First-principles data

* AuCu3-type YIn<sub>3</sub> (space group Pm-3m): PBEsol bulk modulus 63 GPa
* InCu<sub>2</sub>Sb (space group P-6m2): PET-OMat-S (machine-learned potential) bulk modulus 81 GPa
* HfNi<sub>2</sub>Si<sub>2</sub> (space group I4/mmm): PBEsol bulk modulus 190 GPa
* lithium magnesium nitride (space group F-43m): LDA bulk modulus 113 GPa
* GaBP<sub>2</sub> (space group P-4m2): PBEsol bulk modulus 117 GPa
* In<sub>3</sub>AlSb<sub>4</sub> (space group P-43m): PET-OMAD-S (machine-learned potential) bulk modulus 42 GPa
* ScGaAlN<sub>3</sub> (space group P3m1): MACE-MPA-0 (machine-learned potential) bulk modulus 225 GPa
* TiNbCP (space group P4/mmm): PBEsol bulk modulus 213 GPa
* Heusler TiNi2Ga (space group Fm-3m): LDA bulk modulus 205 GPa
* berndtite (stannic sulfide) (space group P-3m1): PBE+D3(BJ) bulk modulus 37 GPa; vs measured: bulk modulus 29 GPa (berndtite, single crystal, isothermal, linear P-V fit to 5 GPa, static compression)
* InBPSb (space group R3m): PET-MAD-S 1.6 (machine-learned potential) bulk modulus 77 GPa
* HfSiC<sub>2</sub> (space group P3m1): PBEsol bulk modulus 173 GPa